Simulation summary

Compound & Symmetry & System & Method & Remark & Result \\
\hline
(0001) face of 4H-SiC with a single hydrogen atom on every outermost silicon & - & reaction RuO4 → RuO3(H)* + O(H)* (in which its Ru-O bond parts, with what it took from the surface in brackets), 0.98 nm² cell & rev-vdW-DF2//r²SCAN+rVV10 & r2SCAN+rVV10 missed its lab check on barriers; on the hexagonally stacked one of this polytype's two terraces & barrier height measured from the adsorbed state 0.45 eV; apparent activation energy relative to the separated reactants 0.22 eV; maximum activation energy from any minimum along the reaction path 1.66 eV \\
a-In-Zn-O (cation ratio In:Zn = 1:1) & - & Zn atom (bonded to 4 O; 3.41 Å from the defect) at an O vacancy (charge 0; the missing O was bonded to 1 In and 3 Zn; nearest metals In at 1.7 Å, Zn at 1.7 Å, Zn at 1.7 Å, Zn at 2.6 Å and Zn at 3.3 Å) & r2SCAN & not checked against measurements; a learned potential made the glass; with the core hole its sign may differ & initial-state chemical shift of the Zn 1s binding energy from its mean in the defect-free film -0.12 eV; Zn 1s binding energy shift in the initial-state approximation, relative to the same atom without the defect 0.39 eV \\
sublimation 1/2 Al2(C7H16NO2)2(Me)4(s) → AlC9H22NO2(g) (C7H16NO2 has SMILES COCCNCC(C)(C)[O-]) & - & molecular crystal, space group P-1, 2 formula units per primitive cell & r²SCAN+rVV10//rev-vdW-DF2 & the same calculation in rev-vdW-DF2 missed its lab check on differences between like compounds & electronic energy change on sublimation (no vibrational terms) 145.8 kJ mol⁻¹; sublimation enthalpy at 298 K from the static energy with a −2RT correction 140.8 kJ mol⁻¹ \\
a 3-atom In cluster on Cu(100) & - & lowest form found, unreacted with the surface & PBEsol & the same calculation in r2SCAN+rVV10 missed its lab check & per-atom dissociation energy of the supported cluster into isolated adatoms 0.02 eV; energy to remove one atom from the cluster as an isolated adatom 0.03 eV; per-atom atomization energy of the supported cluster, to free atoms and the bare surface 3.15 eV \\
single Rh atom on freestanding monolayer 1H-TaS2 with an O_S substitutional defect in the upper face & - & where it lands from below & rev-vdW-DF2 & the same calculation in r2SCAN+rVV10 missed its lab check & height relative to the layer mid-plane (negative below) -1.78 Å \\
gas-phase dissociative ionization e⁻ + Se(NEtMe)(OH) → Se(OH) + NEtMe⁺ (rearranged) + 2 e⁻ & - & - & B2GP-PLYP-D3(BJ)//ωB97X-D3(BJ) & not checked against measurements & thermodynamic threshold (T = 0 K) 7.41 eV \\
hydroxylated monoclinic ZrO2 (-111) facet with 4.5 μ-OH groups per nm² & - & F atom (bonded to Zr of the surface; F-surface Zr 2.20 Å) of reacted NF3 (split into NO (with O from the slab, with no bond to the surface) and 3 × F (on Zr)), coverage 0.75 per nm² & r²SCAN ΔSCF on r²SCAN+rVV10 geometries & not checked against measurements; other products may be lower; less sure, as electrons probably drifted into a level that the hole pulls down & F 1s binding energy minus that of F bonded to N in gaseous NF3 -6.04 eV; final-state contribution to the F 1s core-level shift relative to F bonded to N in gas-phase NF3 -2.82 eV \\
amorphous In-Ga-Zn-O (In:Ga:Zn = 1:3:6) & - & Zn atom (neighbours O at 1.86, 1.90, 1.92 and 2.28 Å; nearest metal Zn at 2.89 Å; 2.9 Å from the defect) at interstitial H (charge 0; as H on metal; nearest metals Zn at 1.8 Å, Ga at 2.8 Å, Zn at 2.9 Å, Zn at 3.0 Å and Zn at 3.2 Å) & HSE06 on r²SCAN geometries & a learned potential made the glass; the structure isn't a minimum in HSE06; this form is never the stable one in HSE06 & s-projected atomic spin population (PAW sphere) -0.001 electrons; p-orbital spin population in the atom's PAW sphere -0.001 electrons; d-projected spin population within the atomic PAW sphere 0.000 electrons \\
V_O in amorphous Ga-Zn-O (Ga:Zn = 1:5 at. ratio) & - & 150-atom sample no. 6 & DD-PBE0 + transition-state theory with r²SCAN prefactors & a learned potential made the glass; not checked against measurements; corrected for the glass's own relaxation & activation energy of the defect's diffusivity at charge +2, 100 to 400 °C 1.28 eV; base-10 logarithm of the diffusivity prefactor D0 in cm²/s in the +2 charge state, 100–400 °C -1.6 \\
cubic C & Fd-3m & under a constant hydrostatic pressure of 4 GPa, in tension along [100], other stresses relaxed, stress and strain counted from the hydrostatic state & r2SCAN & - & strain enthalpy at 15% tensile strain 388.1 meV per atom; strain enthalpy at 17.5% tensile strain 516.8 meV per atom; strain enthalpy at 20% tensile strain 659.9 meV per atom; strain enthalpy at 22.5% tensile strain 815.9 meV per atom; strain enthalpy at 25% tensile strain 983.2 meV per atom; strain enthalpy at 27.5% tensile strain 1160.4 meV per atom \\
H3O⁺-promoted hydrolysis of the Si–N bond of the Si3N4 model cluster Si(NH2)F2-N(SiH3)2 in water & - & 3 further explicit waters, etchant at 1 mol/L, associative path & r²SCAN-D4/SMD//B3LYP-D4 & this method missed its lab check; ωB97M-V's Si-N barriers are far below those from measured etch rates & free energy of activation ΔG_act (25 °C, max. rise from reactants or any prior minimum) 37.1 kJ mol⁻¹; base-10 logarithm of the per-bond Eyring rate in s⁻¹ at 25 °C and an etchant concentration of 1 mol L⁻¹ 6.3 \\
SiO2 on polar 4H-SiC surfaces & - & added F atom (bonded to 1 Si at 1.57 Å; 3.3 Å into the amorphous SiO2 from the interface at the Si face (0001) of 4H-SiC) at an O dangling bond (backed by one Si) with F in place of the O (charge 0; 3.3 Å into the amorphous SiO2 from the interface at the Si face (0001) of 4H-SiC) in a stack & HSE06 & one small model of the interface & F IAO charge (ground state) -0.53 e \\
hexagonal Cu3Sn & P6_3/mmc & (10-10) top surface, current in that plane and perpendicular to [0001], single crystal with fully diffuse surfaces & r²SCAN + a Boltzmann size-effect model & not checked against measurements; its bulk resistivity comes from a calculation that missed its lab check & thin-film resistivity at 295 K and 5 nm thickness 15.1 μΩ·cm; thin-film resistivity at 295 K and 10 nm thickness 11.6 μΩ·cm; thin-film resistivity at 295 K and 20 nm thickness 9.63 μΩ·cm \\
appearance of Br⁺ from gaseous TiCl2Br2 under electron impact (co-products: TiCl2Br + 2 e⁻) & - & - & PBE0-D3(BJ)//ωB97X-D3(BJ) & not checked against measurements & thermodynamic threshold (T = 0 K) 14.90 eV \\
gaseous Ru(PF3)3 & - & name: tris(trifluorophosphine)ruthenium & B2GP-PLYP-D3(BJ)//ωB97X-D3(BJ) & a ground state's spin is unsure & singlet–triplet electronic energy gap (ET − ES) 0.26 eV \\
amorphous InGaZnO4 generated with a cooling rate of 270 K/ps & - & Ga atom (bonded to 4 O; 3.20 Å from the defect) at interstitial H (charge -1; as H on metal; nearest metals Zn at 1.7 Å, In at 1.9 Å, Zn at 2.6 Å, Ga at 2.8 Å and Ga at 3.0 Å) & r2SCAN & such values missed their lab check; a learned potential made the glass; usually not the lowest form at this charge & C_Q(⁷¹Ga) 6.9 MHz; EFG asymmetry parameter η 0.44 \\
the gas-phase dissociation CFBrI2 → CBrI2 + F & - & - & CCSD(T)//ωB97X-D3(BJ) & not checked against measurements & dissociation energy at 0 K 4.24 eV \\
breaking of the Si-O bond in a cluster model of SiO2, Si(OH)3-OSiH3, on reaction with F⁻ in the aqueous phase & - & 2 further explicit waters, etchant at 1 mol/L, associative path & ωB97M-V/SMD//B3LYP-D4 & this method missed its lab check & ΔGRC relative to isolated reactants (T = 25 °C) -3.4 kJ mol⁻¹; ΔG‡(TS1) vs. separated reactants (Si–F formation, 25 °C) 20.5 kJ mol⁻¹; Gibbs energy of the addition intermediate at 25 °C measured from the isolated reactants 7.0 kJ mol⁻¹; G(TS2) − G(separated reactants) for the Si–O bond-breaking step at 25 °C 41.1 kJ mol⁻¹; Gibbs free energy of the product complex relative to the separated reactants at 25 °C 15.7 kJ mol⁻¹ \\
gas-phase dissociation Pt(CO)2(SMe2) → Pt(CO)2 + Me2S & - & - & PBE0-D3(BJ)//ωB97X-D3(BJ) & not checked against measurements & dissociation energy at 0 K 0.84 eV \\
gaseous BCl(SMe) & - & name: chloro(methanethiolato)boron & ωB97M-V//ωB97X-D3(BJ) & not checked against measurements & IE_ad 6.75 eV \\
180° polarization domain wall on the (010) plane of orthorhombic Hf0.750Ce0.250O2 (space group No. 29, Pca2_1) & - & with the tetragonal pattern reversed and the polar layers in register, which is locally Pbca, one random arrangement of 168 sites & LDA on r²SCAN+rVV10 geometries & not checked against measurements & domain wall energy per unit area -15 mJ/m²; mean barrier for the wall to move one step, held flat (with oxygen crossing the cation plane) 377 mJ/m² \\
the aqueous cleavage of the Si-O bond of Si(C2H5)(OH)2-OSiH3 (a cluster model of a low-k film or a silane's monolayer) by F⁻ & - & 3 further explicit waters, etchant at 1 mol/L, associative path & ωB97M-V/C-PCM//B3LYP-D4 & this method missed its lab check & free energy of activation ΔG_act (25 °C, max. rise from reactants or any prior minimum) 64.7 kJ mol⁻¹; base-10 logarithm of the per-bond Eyring rate in s⁻¹ at 25 °C and an etchant concentration of 1 mol L⁻¹ 1.5 \\
gaseous Ni(OH)2⁺ & - & quartet, cation of: dihydroxonickel & ωB97X-D3(BJ) & - & centre-to-ligand Ni–O distance 1.692 Å; θ(O–Ni–O) 171 degrees \\
H ingress at the Si-terminated (111) face of NiSi2 & - & 2.0 H atoms/nm², from its most stable site up to 2.58 Å deep to that 2.58 to 5.16 Å deep & RPBE on rescaled rev-vdW-DF2 geometries & not checked against measurements & overall ΔE‡ (no ZPE correction) 0.70 eV \\